MACE-MPA-0 (machine-learned potential) gives ZrScRu$_2$Co$_4$C$_2$ (space group I4/mmm) a volume of 12.0 Å³/atom.